Calculated properties

r²SCAN+rVV10//rev-vdW-DF2 predicts that the reaction Al(hfac)I2* → AlI2* + hfac* on Al/Cu-terminated θ-CuAl2(101) (hfac: hexafluoroacetylacetonate) (remark: this method puts whole depositions too far uphill; the surface itself rearranges) has a reaction energy (each species adsorbed separately) of 0.25 eV.
r²SCAN+rVV10//rev-vdW-DF2 gives the reaction Al(hfac)Cl2* → Al(hfac)Cl* + Cl* on Al/Cu-terminated η2-CuAl(001) (axes b < c < a) (hfac: hexafluoroacetylacetonate) (remark: the same calculation in rev-vdW-DF2 missed its lab check) an activation barrier from the adsorbed reactant of 0.10 eV and an energy of the transition state relative to the gas-phase reactant of -3.25 eV.
HISS gives a vacancy of F in CaF2 [Fm-3m] (net spin 0 μB at charge +1 and 1 μB at charge 0) (remark: such values missed their lab check) a relaxation energy (charge +1, from the geometry of charge 0) of 2.01 eV, a Huang Rhys factor (charge +1, from the geometry of charge 0) of 58, an effective phonon energy (charge +1, along the +1/0 configuration coordinate) of 30 meV, a relaxation energy (charge 0, from the geometry of charge +1) of 2.00 eV, a Huang Rhys factor (charge 0, from the geometry of charge +1) of 53 and an effective phonon energy (charge 0, along the +1/0 configuration coordinate) of 33 meV.
r²SCAN+rVV10 gives GaN (wurtzite), Be content 4.17% and Ti content 4.17% of cation sites (zero stress, single Ga44Be2Ti2N48 SQS, lowest-energy unconstrained switching path found, 48 f.u. reversed) a volume per cation site (at the transition state) of 22.91 Å³, a c/a ratio (at the transition state) of 1.642 and a calculated band gap (at the transition state) of 2.39 eV.
harmonic transition-state theory on optB88-vdW//rev-vdW-DF2 gives the reaction Rh(acac)3* → Rh(CH3C(O)CHC(CH2)O)(acac)2* + H* on Rh(211) predosed with 5.6 NH per nm² (1.78 nm² cell, acac: acetylacetonate) (remark: the same calculation in rev-vdW-DF2 missed its lab check on clean surfaces' barriers; any barrier to entering the layer is left out; may be too fast, as any rise to the separated fragments isn't counted) a log10 of the reaction probability per collision from the gas (300 °C, if the layer doesn't block it) of 0.0.
r²SCAN+rVV10 predicts that the etch step *OH + *OH → *O + H2O(g) (H2O forming from OH and a neighbouring OH; once the site has reacted with 2 HCl) on hexagonal La2O3(0001) with no adsorbates (supercell cross-section 1.20 nm²) (remark: other bonds change too; the initial surface may have a lower form) has a zero-point correction to the activation barrier of -0.06 eV and a zero-point correction to the reaction energy (to the separated products) of -0.06 eV.
binary-encounter-Bethe (BEB) theory on G0W0 levels//ωB97X-D3(BJ) predicts that gaseous MoCl3I (name: trichloroiodomolybdenum) (remark: not checked against measurements) has a total electron-impact ionization cross section at 70 eV of 20.4 Å², a total electron-impact ionization cross section at 100 eV of 19.3 Å², a total electron-impact ionization cross section at 200 eV of 14.7 Å², a total electron-impact ionization cross section at 500 eV of 8.39 Å² and a total electron-impact ionization cross section at 1000 eV of 5.02 Å².
RPBE on r²SCAN+rVV10 geometries gives a short-circuited TiN(111)/Hf0.5Zr0.5O2(001)/TiN(111) capacitor with a polar Pca2_1 film and N-terminated electrodes (8 cation layers thick, ordered alloy, rock-salt TiN strained to match the film, abrupt interfaces, single domain, polarization referenced to cubic fluorite, 1/2 extra O per outermost cation at the top interface, polarization pointing away from that interface) (remark: not checked against measurements; an electrode reconstructed; an electrode reconstructed in the reference capacitor) a shift of the top interface's electron barrier from the stoichiometric interface's of 0.41 eV.
r2SCAN meta-GGA gives antimony-doped rutile GeO2 (P42/mnm), 4.17% Ge-site substitution, 1.5×10²¹ cm⁻³ (periodic dopants in the neutral charge state, lattice vectors of the r2SCAN-relaxed undoped host, spin-orbit effects omitted) (remark: not checked against measurements) a shift of the valence band edge on doping (aligned at the host's cores) of -0.070 eV, a spectral weight kept by the valence band edge of 99 %, a share of the valence band edge on Sb of 0.0 %, a shift of the conduction band edge on doping (aligned at the host's cores) of -0.116 eV, a spectral weight kept by the conduction band edge of 99 % and a share of the conduction band edge on Sb of 5.4 %.
binary-encounter-Bethe (BEB) theory on G0W0 levels//ωB97X-D3(BJ) gives gaseous Zr(OEt)3 (name: triethoxozirconium) (remark: not checked against measurements) a total electron-impact ionization cross section at 8 eV of 0.507 Å², a total electron-impact ionization cross section at 10 eV of 0.952 Å², a total electron-impact ionization cross section at 12 eV of 2.17 Å², a total electron-impact ionization cross section at 15 eV of 4.91 Å², a total electron-impact ionization cross section at 20 eV of 11.0 Å² and a total electron-impact ionization cross section at 30 eV of 19.7 Å².
ωB97X-D3(BJ) gives the transition state for the gas-phase silylation reaction ReCl5 + SiHCl3 → Re(SiCl3)Cl4 + HCl (on the triplet surface) a magnitude of the imaginary frequency of 807 cm-1, a Re-H distance (additional bond between the two reactants) of 1.85 Å, a Re-H Mayer bond order (additional bond between the two reactants) of 0.24, a total Hirshfeld charge on the first reactant's atoms of -0.07 e and a net spin population on the first reactant's atoms of 1.96.
r2SCAN meta-GGA predicts that a silicon dangling bond with three oxygen back bonds near the interface between SiO2 and Si(001) (model 4) (3.3 Å into the amorphous SiO2 from interface 1, total charge +1, reaction: Si-H + H on an anion → bare Si + H2) (remark: one path at one site in one model; the same calculation in HSE06 missed its lab check) has an energy of the initial state relative to the neutral dangling bond alone, H2 in the gas and a hole at the valence edge of Si of -1.05 eV, an energy of the transition state relative to the neutral dangling bond alone, H2 in the gas and a hole at the valence edge of Si of -0.14 eV and an energy of the final state relative to the neutral dangling bond alone, H2 in the gas and a hole at the valence edge of Si of -0.31 eV.
rev-vdW-DF2//r²SCAN+rVV10 predicts that the etch step (*Ge)(*GeH)2Ge• + C2F6(g) → (*Ge)(*GeH)2GeF + CF3(CF2)(g) (the dangling bond taking F from C2F6) on H-Ge(110) surface with each top Ge atom singly terminated (supercell cross-section 1.36 nm²) (remark: not checked against measurements) has an adsorption energy before reaction (negative if bound) of -0.18 eV, a reaction energy (from the separated reactants to the separated products) of 0.52 eV, a reaction energy (from the separated reactants to the adsorbed products, before desorption) of 0.29 eV and a desorption energy of the gaseous product of 0.23 eV.
G0W0@ωB97X-D3(BJ)//ωB97X-D3(BJ) gives gaseous WCl5(OEt) (name: pentachloro(ethoxo)tungsten) (remark: not checked against measurements) a binding energy of occupied level 1 (counted from the highest, with levels of like energy grouped) of 10.8 eV, a binding energy of occupied level 2 (counted from the highest, with levels of like energy grouped) of 11.5 eV, a binding energy of occupied level 3 (counted from the highest, with levels of like energy grouped) of 11.7 eV, a binding energy of occupied level 4 (counted from the highest, with levels of like energy grouped) of 11.7 eV, a binding energy of occupied level 5 (counted from the highest, with levels of like energy grouped) of 11.9 eV and a binding energy of occupied level 6 (counted from the highest, with levels of like energy grouped) of 13.1 eV.
HSE06 hybrid DFT gives substitutional hafnium (Hf_In) near the interface in an amorphous HfO2-on-In2O3 stack, both layers amorphous (4.1 Å from interface 1 in a-In2O3, coordinated by 6 O) (remark: one site in one model) a net spin moment (charge state +1) of 0.00 μB, a length of the Hf atom's shortest bond, to O (charge state +1) of 2.053 Å and an intrinsic atomic orbital (IAO) charge of the Hf atom (charge state +1) of 1.66 e.
B3LYP-D4/C-PCM gives the second transition state in the aqueous cleavage of the Sn-O bond of Sn(OH)3-OIn(OH)2(H2O) (a cluster model of an oxide of In, Ga, Zn or Sn, such as IGZO or ITO) by oxalic acid (3 further explicit waters, etchant at 1 mol/L, a path on which the metal first binds the new group; at this point: Sn-O breaks and H transfer) a Sn-O distance (bond to the leaving group) of 2.988 Å and a magnitude of the imaginary frequency of 125 cm-1.
HSE06 on r²SCAN+rVV10 geometries predicts that a parallel bilayer of GaSe in AbbA BccB stacking (at +2% biaxial strain, sites lettered from the bottom, anions in capitals) (remark: not checked against measurements) has a mean electrostatic potential at the upper layer's atoms minus the lower's of -13.4 mV.
PBEsol on HSE06 geometries gives a nearest-neighbor Nb_Zr–v_O pair in monoclinic ZrO2 [P21/c] (charge -2, spin 1/2, on the O site with 4 Zr at a mean 2.21 Å, about C1 symmetry, nucleus: Zr with 6 O at 2.08 to 2.26 Å, 3.2 Å from the atom with the most spin) (remark: not checked against measurements) a quadrupole coupling eQVzz/h of ⁹¹Zr of -29.4 MHz.
HSE06 hybrid DFT predicts that a nearest-neighbor C_N–v_B pair in c-BN (charge 0, spin 1, about C3v symmetry, nucleus: N with 3 B at 1.53 Å, with the most spin, mean of 3 alike) has a net p spin on the atom (in its PAW sphere) of 0.407 electrons.
r²SCAN+rVV10 predicts that an unsupported (211) nanosheet comprising 5 cationic layers of antipolar Pbca-HfO2 (indexed in a 10.0 × 5.2 × 5.0 Å basis, double-sided replacement of oxygen with NH, 4 per side per 89 Å² cell) (remark: not checked against measurements; sensitive to the arrangement of H; the k-mesh can miss a band edge) has an ionisation energy (mean of both faces) of 5.78 eV, an electron affinity (mean of both faces) of 1.78 eV and a calculated band gap (counting any surface states) of 4.00 eV.
r²SCAN ΔSCF on r²SCAN+rVV10 geometries predicts that an O atom (bonded to C, and to Zn of the surface; O-C 1.17 Å, O-surface Zn 2.27 Å) of intact adsorbed Mo(CO)6 on hydroxylated w-ZnO(0001) with a bridging OH coverage of 5.6 nm⁻² (adsorbate coverage of 0.92 per nm²) (remark: its lab check passed, but had no case like this; the slab has an unscreened polarization field; the slab's own field lowers the top's lines by roughly 0.2 eV against the substrate's; a bond of the surface opens) has a core-level O 1s binding energy (from the vacuum level of the adsorbate-free surface, calibrated to one measured line) of 536.13 eV, a core-level O 1s binding-energy shift (relative to the substrate's own line) of 2.86 eV and an initial-state part of the O 1s shift (relative to the substrate's own line) of 2.43 eV.
ωB97M-V/SMD//B3LYP-D4 predicts that the aqueous cleavage of the Si-O bond of Si(CF3)(OH)2-OSiH3 (a cluster model of a low-k film or a silane's monolayer) by water (3 further explicit waters, in pure water, associative path) (remark: this method missed its lab check) has a Gibbs energy of the reactant complex relative to the separated reactants (25 °C) of 4.0 kJ/mol, a Gibbs energy of the first transition state relative to the separated reactants (Si-O forms, 25 °C) of 20.9 kJ/mol, a Gibbs energy of the first intermediate relative to the separated reactants (adduct, 25 °C) of 16.4 kJ/mol, a Gibbs energy of the second intermediate relative to the separated reactants (adduct, 25 °C) of 42.2 kJ/mol, a Gibbs energy of the third intermediate relative to the separated reactants (adduct, 25 °C) of 36.4 kJ/mol and a Gibbs energy of the fourth transition state relative to the separated reactants (Si-O breaks, 25 °C) of 39.4 kJ/mol.
harmonic transition-state theory on rev-vdW-DF2 gives the reaction Mo(HCl)(NH2)Cl4* → Mo(NH2)Cl4* + HCl* on Mo/N-terminated β-Mo2N(001) (remark: this method missed its lab check on barriers) a log10 of the forward rate constant in s⁻¹ (200 °C) of 12.3, a log10 of the forward rate constant in s⁻¹ (300 °C) of 12.4, a log10 of the forward rate constant in s⁻¹ (400 °C) of 12.4 and a log10 of the backward rate constant in s⁻¹ (300 °C, per site at unit coverages) of -8.5.
r2SCAN meta-GGA predicts that CuBe [Pm-3m] (in shear on (110) along [1-11], other stresses relaxed) has a shear modulus (at small strain) of 53 GPa.
r2SCAN meta-GGA gives Mg substituting for Si at the (114)[1-10] symmetric tilt grain boundary in C11b WSi2 (substituting for Si 3.1 Å from the boundary plane, one solute atom per 0.82 nm²) (remark: not checked against measurements) a segregation energy from a substitutional site in bulk WSi2 (negative if bound) of 0.06 eV.
rev-vdW-DF2 gives SiH3I(ads) → SiH2I(ads) + H(ads) on HfSi(210) (Si termination, b < c < a setting) (remark: not checked against measurements) a reaction energy (each species adsorbed separately) of 0.05 eV.
transition-state theory on RPBE with r²SCAN+rVV10's prefactor predicts that an isolated Ti adatom at the B-type step (triangular microfacet) on Au(111) (remark: the same calculation in r2SCAN+rVV10 missed its lab check on barriers; the adatom is metastable, as it's lower once it enters or rearranges the surface; only a scale, as the barrier is under 3 kT) has a rate per path of hopping on the terrace (250 °C) of 2.1e+11 s⁻¹ and a rate per path of hopping on the terrace (400 °C) of 3.8e+11 s⁻¹.
rev-vdW-DF2 gives Ni(CH3C(O)CHC(CH2)O) on the Al-terminated Ni2Al3(10-11) surface a shortest bond from adsorbate Ni to surface Al of 2.29 Å, a shortest bond from adsorbate C to surface Al of 2.06 Å, a shortest bond from adsorbate O to surface Al of 1.81 Å, a longest C-C bond length within the adsorbate of 1.52 Å, a Ni-O bond length within the adsorbate of 1.94 Å and a longest C-O bond length within the adsorbate of 1.50 Å.
r2SCAN meta-GGA predicts that an unsupported (0001) film with a thickness of 3.1 nm, made of Al3Ir [P63/mmc] (24 atomic layers thick, Al termination on both sides, each cut 1.32 Å above the adjacent Al/Ir plane, at 300 K, current ∥ [11-20], atomic-sphere projection) (remark: magnetic here, unlike the bulk, perhaps spuriously) has a share of the ballistic conductance carried by surface states (over 75% of their weight within 5 Å of the surface) of 12 %.
rev-vdW-DF2 on r²SCAN+rVV10 geometries predicts that the reaction Nb-O + HBr → Nb-Br + H-O of one molecule with one Nb-O bond in Nb2O5 in non-crystalline form (one site chosen for a low-lying TS, d(Nb–O) = 2.09 Å, ∠Nb–O–Nb = 127°, 5 O on the attacked Nb, 2 Nb on the leaving O) (remark: the same calculation in r2SCAN+rVV10 missed its lab check on reaction energies; a learned potential made the glass; other bonds change too; the search is unsure in glasses with a metal; the molecule falls apart with no barrier; the attacked bond doesn't fully break) has a reaction energy (from the free gas and the empty glass, negative if favourable) of -0.98 eV.
RPBE//rev-vdW-DF2 gives the reaction Ni(CH2CHCH2)(Cp)* → Ni(CH2CHCH)(Cp)* + H* on Ni/Si-terminated NiSi(111) precovered with 1.9 (Cp) per nm² (cell cross-section 1.54 nm^2) (remark: the clean surface was searched harder than the layer; the clean surface's cell may differ in width) an energy of the transition state less that on the clean surface, both relative to the gas of -0.16 eV.
PBEsol on r²SCAN+rVV10 geometries predicts that a free-standing (010) film of 6 cation layers cut from polar orthorhombic (Pca21) ZrO2 (polar axis c, 2×1 cell, bare, doped with 1 Si for Zr per 54 Å² cell, dopants in the outermost cation layer) (remark: the same calculation in r2SCAN+rVV10 missed its lab check) has a segregation energy from the film's middle (negative if favorable) of -0.819 eV per Si.